Calculated properties

[r2SCAN meta-GGA] amorphous indium gallium oxide with an atomic In:Ga ratio of 1:5, O atom (bonded to 3 Ga; 2.97 Å from the defect) at an O vacancy holding one H (charge -1; as H on metal; the missing O was bonded to 3 Ga; nearest metals Ga at 1.6 Å, Ga at 1.8 Å, Ga at 2.5 Å, Ga at 3.4 Å and Ga at 3.6 Å) (remark: such values missed their lab check; a learned potential made the glass; metals trap two of the electrons, and in HSE06 such forms are almost never as stable as charge +1): ¹⁷O C_Q = 4.92 MHz, EFG tensor asymmetry = 0.47
[LAK on r2SCAN geometries] amorphous In-Ga-Zn oxide (In:Ga:Zn = 2:3:1), O atom (bonded to 2 In and 1 Zn at 1.96 to 2.08 Å), defect-free, quenched sample 7 (remark: such values missed their lab check; a learned potential made the glass): ¹⁷O C_Q = 4.49 MHz
[LAK on r2SCAN geometries] a-InGaZnO4 (low density, 5.53 g/cc), O atom (bonded to 3 In; to 3 In and 1 Zn without the defect; 2.47 Å from the defect) at an O vacancy with one H 2.5 Å away (charge -1; as H on metal; the missing O was bonded to 4 In; the metals nearest to the vacant site are In at 1.9 Å, In at 2.0 Å, In at 2.5 Å, In at 2.7 Å and Ga at 3.6 Å) (remark: such values missed their lab check; a learned potential made the glass; metals trap two of the electrons, and in HSE06 such forms are almost never as stable as charge +1; includes a lasting rearrangement of the glass): ¹⁷O C_Q = -4.08 MHz
[LAK on r2SCAN geometries] amorphous gallium zinc oxide with an atomic Ga:Zn ratio of 2:1, O atom (bonded to 3 Ga; 3.58 Å from the defect) at interstitial H (charge -1; as a hydroxyl; nearest metals Ga at 2.5 Å, Zn at 2.5 Å, Zn at 2.5 Å, Zn at 2.6 Å and Ga at 2.7 Å) (remark: such values missed their lab check; a learned potential made the glass; metals trap two of the electrons; includes a lasting rearrangement of the glass): ¹⁷O C_Q = 5.67 MHz